First-principles data

With transition-state theory on r2SCAN+rVV10, we obtain for the reaction AlMe3 → AlMe2* + Me* (dissociative adsorption) on clean Re(0001) (lateral cell area of 1.05 nm²) (remark: this method missed its lab check on barriers) a log10 of the rate constant in s⁻¹ from the adsorbed state at 100 °C of 11.9. Calculations on Ca on Hf's site next to Ti on Hf's site in monoclinic HfO2 (space group P21/c) (charge -2, atom: Ti with 7 O at 1.78 to 2.56 Å, part of the defect) with PBEsol ΔSCF on r2SCAN geometries (remark: such values missed their lab check, which had only other elements) yield a Ti 2p XPS chemical shift vs. Ti on the Hf site (q = 0) of -0.56 eV. Calculations on the Ir_Zn defect in Zn4SeS3 (space group P-43m) (chemically ordered alloy) with DFT (r2SCAN) yield a Q_Bader(Ir), q = +2 of 0.55 e, a Q_Bader(Ir), q = 0 of 0.41 e, a Q_Bader(Ir), q = -1 of 0.16 e and a Q_Bader(Ir), q = -2 of -0.12 e. Calculations on interstitial Ga at the perfect 60° dislocation in Si (space group Fd-3m) (Burgers vector 1/2⟨110⟩, line along ⟨110⟩, glide plane (111), core structure: glide set, with a 5/7 ring and its core atoms paired along the line, one defect per 15.4 Å of line) with DFT (r2SCAN) yield a nearest-neighbor distance of Ga in bulk, q = +1 of 2.48 Å and a net charge on the gallium atom from Löwdin population analysis, for the bulk defect with total charge +1 of -0.04 e. Calculations on the (In_Ge + F_i) complex in Ge (at the measured lattice, charge 0, atom: Ge with 1 F at 1.85 Å and 3 Ge at 2.42 to 2.43 Å, 1.8 Å from the defect) with DFT (r2SCAN) yield a ground-state q_Bader(Ge) of 0.45 e and a Δq_Bader(Ge) relative to the pristine bulk of 0.45 e. Calculations on O interstitial near the amorphous La2O3/amorphous SiO2 interface (at a depth of 3.3 Å in amorphous La2O3 from interface 1, bonded to 3 La + 1 O for q = 0 and to 4 La for q = -2) with hybrid DFT (HSE06) (remark: one site in one model; the defect moves or rebonds away from this site; not converged with the cell's size; this method missed its lab check) yield an effective correlation energy U_eff at charge state -1 of -1.12 eV. Calculations on interfacial diffusion of Se at the Rh(111)/α-Al2O3(0001) coincidence interface with Al termination (3:1 surface unit cells, twist angle 30°, in-plane strain in Al2O3 of -2.2% and -2.2%) with DFT (PBEsol) (remark: the same calculation in r2SCAN missed its lab check; an idealized interface; the cell's two interfaces act on each other across the thin layer) yield a Se_Rh–V_Rh pair migration barrier along [-101] of 1.53 eV and a Se_Rh–V_Rh pair migration barrier along [1-21] of 1.53 eV. Calculations on Ar on Al's site near Al on Cu's site in Cu-Al compound CuAl2 (space group I4/mcm) with DFT (r2SCAN) yield a point-defect relaxation volume from a 192-site supercell calculation of 25.7 Å3 and a separation between the defect atom and its nearest Al neighbour of 2.81 Å. With ωB97M-V//ωB97X-D3(BJ), we obtain for the gas-phase ion-pair formation e⁻ + PtHMe(cod) → PtHMe⁻ + cod⁺ + e⁻ (cod: 1,5-cyclooctadiene) (remark: not checked against measurements) a 0 K thermochemical threshold energy of 10.20 eV. Calculations on the aqueous cleavage of the Si-H bond of SiH3-H by F⁻ with NH4⁺ (3 further explicit waters, etchant at 1 mol/L, its parts already together, associative path) with LC-ωPBE-D3(BJ)/SMD//B3LYP-D4 (remark: this method missed its lab check; the change with temperature is unreliable) yield a log10 of the Eyring rate constant per bond (s⁻¹) at 80 °C and 1 M preassociated etchant of -1.8. Calculations on the reaction O-BCl(OH)* + H2O → O-B(OH)2* + HCl (co-reactant's ligand exchange; following O-H* + BCl3 → O-BCl2* + HCl and then O-BCl2* + H2O → O-BCl(OH)* + HCl; the grafted B is bonded to one O of the surface) on (101)-oriented alpha-cristobalite SiO2 with a silanol number of 4.9 OH/nm2 (all single silanols) (lateral cell size 1.63 nm²) with transition-state theory on HSE06-D3(BJ)//r2SCAN+rVV10 (remark: r2SCAN+rVV10 missed its lab check on barriers) yield a log10 of the rate constant (s⁻¹) for reaction from the adsorbed state at 300 °C of 8.8 and a log10 of the rate constant (s⁻¹) for reaction from the adsorbed state at 400 °C of 9.3. Calculations on the Cr_La defect in hexagonal La2O3 (net magnetization 1 μB (q = +4), 0 μB (q = +3)) with DD-r2SCAN (remark: an unsure charge correction; the host itself traps this carrier about as well) yield a trap level E_t − E_v (4+/3+) of 0.87 eV and a trap depth E_c − E_t (4+/3+) of 5.16 eV. Calculations on the Ga_P defect in InP (indium phosphide) (lowest-energy structure taken separately for each charge) with hybrid DFT (HSE06) (remark: the same atoms are lower as another defect; the spin is unsure) yield a formation enthalpy change ΔH_f of the defect (q = +1, E_F = E_VBM) at -1.5% hydrostatic volumetric strain of 86 meV, a formation enthalpy change ΔH_f of the defect (q = +1, E_F = E_VBM) at +1.5% hydrostatic volumetric strain of -86 meV, a ΔE_f at -2% biaxial strain in the (001) plane, lowest-energy defect orientation, q = +1, E_F = E_VBM of 165 meV, a ΔE_f at +2% biaxial strain in the (001) plane, lowest-energy defect orientation, q = +1, E_F = E_VBM of 4 meV, a change in defect formation energy at -1% strain under uniaxial stress along [110] for charge state +1, most favorable orientation, Fermi level at the VBM of 76 meV and a change in defect formation energy at +1% strain under uniaxial stress along [110] for charge state +1, most favorable orientation, Fermi level at the VBM of 4 meV. With RPBE on r2SCAN geometries, we obtain for Zr migration by the vacancy mechanism in RuAl (space group Pm-3m) (starting from Zr on Ru's site and a vacancy of Ru, whose lowest pair has Zr moved to Al's site) (remark: not checked against measurements; the host rearranges differently round the pair and the lone vacancy) a binding energy of the solute–vacancy pair (positive values mean binding) of 0.32 eV. Calculations on a recoiling N atom in GaN (space group P63mc) (wurtzite structure, bonded to 4 Ga, 192-atom cell at 0 K, kicked about 3° off [11-20], 38° from pointing at a bonded neighbour, on a line that passes 0.2 Å from the N atom 3.2 Å ahead) with r2SCAN molecular dynamics (remark: not checked against measurements; may be off, as a trajectory didn't conserve energy well; from the kinematics of one head-on collision with a free atom) yield a minimum incident H ion energy to transfer the threshold displacement energy (any surviving defect) of 59.9 eV, a minimum incident He ion energy to transfer the threshold displacement energy (any surviving defect) of 21.7 eV, a minimum incident B ion energy to transfer the threshold displacement energy (any surviving defect) of 15.3 eV, a minimum incident F ion energy to transfer the threshold displacement energy (any surviving defect) of 15.4 eV, a minimum incident Ar ion energy to transfer the threshold displacement energy (any surviving defect) of 19.5 eV and a minimum incident As ion energy to transfer the threshold displacement energy (any surviving defect) of 28.3 eV. Calculations on vacancy-mediated migration of Pt in RhSi (rhodium silicide) (space group Pnma) (at a Rh lattice site with a paired Rh vacancy, cell axes ordered b < a < c) with PBEsol on r2SCAN geometries (remark: not checked against measurements; activation energies built on it missed their lab check) yield an activation energy for migration in the [010] direction of 3.07 eV, an upper bound on the migration barrier within the (001) plane of 3.14 eV, an E_m (3D), upper bound of 3.52 eV and a peak energy of the highest impurity–vacancy exchange step, measured from the most strongly bound impurity–vacancy pair of 3.05 eV. Calculations on a C atom (bonded to 2 F, and to 3 Mo of the surface) of intact adsorbed CF2 on bare Mo(110) (coverage 0.89 per nm²) with r2SCAN ΔSCF on r2SCAN+rVV10 geometries (remark: its lab check passed, but had no case like this; at best metastable, as a reacted form is lower) yield a C 1s binding energy (referenced to the Fermi level, calibrated to one measured line) of 286.61 eV. With DFT (r2SCAN), we obtain for Rh migration by the interstitial mechanism in ZrB2 (space group P6/mmm) (remark: not checked against measurements; may not be converged with the cell's size) a transition-state solution energy of Rh, highest saddle, vs. elemental bulk Rh of 10.30 eV. With RPBE on rescaled rev-vdW-DF2 geometries, we obtain for inward transport of oxygen atoms at the (10-11)-oriented ruthenium surface (4.5 oxygen adatoms per square nanometer (3 per cell), all left on the surface but the most weakly bound, which moves from its best buried site no deeper than 2.15 Å to its best site 2.15 to 4.3 Å deep) (remark: not checked against measurements) a zero-point-exclusive overall barrier height of 2.55 eV. Calculations on the (Hf_Si + O_N) complex in beta-Si3N4 (space group P63/m) (charge 0, spin 1/2, on the N site with 3 Si at a mean 1.73 Å, about Cs symmetry, nucleus: O with 2 Si at 1.70 Å and 1 Hf at 2.08 Å, part of the defect, 2.08 Å from the atom with the most spin) with PBEsol on HSE06 geometries (remark: this charge is never the stable one) yield a ¹⁷O A_iso of 2.13 MHz, an anisotropic ¹⁷O hyperfine coupling constant b (A∥ = a + 2b) of -2.21 MHz, a ¹⁷O NQCC of -4.72 MHz and a spin density integrated over the atom's Voronoi cell of 0.034 electrons. Calculations on the aqueous cleavage of the Ti-O bond of TiF3-OTi(OH)3 (a cluster model of TiO2) by HCl (3 further explicit waters, etchant at 1 mol/L, its parts already together, a path on which the metal first binds the new group) with ωB97M-V/SMD//B3LYP-D4 (remark: this method missed its lab check; includes the metal's uptake of water; the metal may hold too few waters; forms with a further bridge, which can be much lower, were left out) yield an E_el(reactant complex) − E_el(separated reactants) of -127.0 kJ/mol, an electronic energy of the first saddle point (Ti–Cl bond formation) measured from the separated reactants of -110.1 kJ/mol, an electronic energy ΔE of intermediate 1 (bond unbroken, new ligand other than H₂O on the metal centre) with respect to the free reactants of -137.3 kJ/mol and a ΔE(TS3, Ti–O cleavage) relative to isolated reactants of -72.3 kJ/mol. Calculations on a Ga atom (bonded to 4 O at 1.83 to 1.87 Å) in amorphous mixed oxide of indium, gallium and zinc in the atomic proportions 1:2:1 (defect-free quenched configuration #8) with LAK on r2SCAN geometries (remark: such values missed their lab check; a learned potential made the glass) yield a gallium-71 quadrupolar coupling C_Q of 12.3 MHz. Calculations on an O atom (in C11H10Co2O5; bonded to C; O-C 1.14 Å) of the adsorbed product of the step CCTBA → CO* + C11H10Co2O5* (CCTBA dissociates at its Co-C bond) on clean Cu(111) (1.14 nm⁻² coverage) with r2SCAN+rVV10 (remark: the product may have lower forms) yield a vertical position with respect to the top non-H surface atom prior to adsorption of 4.1 Å. With rev-vdW-DF2 with HSE06 band edges, we obtain for the Se_As defect in InAl3As4 (indium aluminum arsenide) (space group P-43m) (ordered compound, μ_i set to the pure elements) (remark: not checked against measurements) a formation energy ΔE_f with the Fermi level at the center of the bandgap of -0.23 eV and a defect charge state q (E_F at midgap) of 1 e. Calculations on gaseous SiMe3(OPh) (name: trimethyl(phenoxy)silane) with G0W0@ωB97X-D3(BJ)//ωB97X-D3(BJ) yield a binding energy of occupied level 1 counted down from the HOMO, degenerate levels counted once of 8.6 eV, a binding energy of occupied level 2 counted down from the HOMO, degenerate levels counted once of 9.2 eV, a binding energy of occupied level 3 counted down from the HOMO, degenerate levels counted once of 10.4 eV, a binding energy of occupied level 4 counted down from the HOMO, degenerate levels counted once of 11.0 eV, a binding energy of occupied level 5 counted down from the HOMO, degenerate levels counted once of 11.6 eV and a binding energy of occupied level 6 counted down from the HOMO, degenerate levels counted once of 12.1 eV. With PBEsol (partly with r2SCAN force constants) + T-matrix and Boltzmann transport, we obtain for the Cl_O defect in tetragonal rutile SnO2 (defect charge +1, conc. 1E20 cm-3, w/o free-carrier scattering, directional avg.) (remark: the same calculation in r2SCAN missed its lab check on dopants that give free carriers; the defect's scattering is probably a little low) a phonon thermal conductivity k_ph at 300 K for a Casimir length of 20 nm of 9.59 W/m·K, a phonon thermal conductivity k_ph at 300 K for a Casimir length of 100 nm of 16.9 W/m·K and a phonon thermal conductivity k_ph at 300 K for a Casimir length of 1000 nm of 25.2 W/m·K. With DFT (r2SCAN), we obtain for an O vacancy with added N near the interface of amorphous HfO2 on amorphous SiO2 (model 2) (0.3 Å into the amorphous HfO2 from interface 1) (remark: one site in one model; a metastable level in HSE06; the glass itself may hold the carrier; the same calculation in HSE06 missed its lab check) a trap energy E_T − E_V for the +2/+1 transition, with respect to the a-HfO2 valence band of 0.35 eV. With B3LYP-D4/C-PCM, we obtain for NH3-facilitated water attack on cluster-modeled SiGe (SiH(OH)2-GeH3) with Si-Ge bond rupture in an aqueous medium (explicit solvation by 3 further H2O, 1 mol dm⁻³ etchant, by an associative mechanism) (remark: this method missed its lab check; ωB97M-V's barriers for Ge and SiGe are far above those from measured etch rates) a ΔG at 25 °C from the lower to the upper of the two points defining the ωB97M-V barrier of 56.5 kJ/mol. Calculations on the reaction Rh(CH2CHCHCH2)(Cp)* → Rh(Cp)* + CH2CHCHCH2* on Rh(211) precovered with 7.9 NH per nm² (lateral cell area: 1.78 nm²) with harmonic transition-state theory on RPBE//rev-vdW-DF2 (remark: may be too fast, as any rise to the separated fragments isn't counted) yield a log10 of the unblocked reaction probability per gas-surface encounter at 300 °C (no blocking by the layer) of -26.1. With RPBE, we obtain for H diffusion along the coincidence interface of Ir(111) with Ta-terminated WC-type TaN(0001) (matched at 16:13 surface cells, rotated by 13.9°, TaN strained by 2.7% and 2.7%) (remark: the same calculation in r2SCAN missed its lab check; an idealized interface) a segregation energy referenced to the solute's lowest-energy site in bulk Ir (negative values favor segregation) of -1.16 eV. Calculations on the (Si_Al + Zr_Al) complex in alpha-Al2O3 (charge -2, atom: Si with 3 O at 1.93 Å and 1 Al at 2.37 Å, part of the defect) with HSE06 ΔSCF on r2SCAN geometries (remark: such values missed their lab check; the frozen core may make Si's shifts 10 to 20% too large) yield a Si 2p XPS chemical shift vs. Si on the Al site (q = +1) of -5.74 eV. Calculations on an O atom (bonded to 4 In; 3.43 Å from the defect) at interstitial H (charge -1; as a hydroxyl; nearest metals Zn at 2.2 Å, In at 2.3 Å, In at 2.6 Å, In at 2.8 Å and In at 3.4 Å) in a-In-Zn-O (cation ratio In:Zn = 5:1) with LAK on r2SCAN geometries (remark: such values missed their lab check; a learned potential made the glass; it may ionize in a larger cell; metals trap two of the electrons, and in HSE06 such forms are almost never as stable as charge +1; the sign means little, as η is near 1) yield a ¹⁷O quadrupole coupling C_Q (eQV_zz/h) of 1.39 MHz.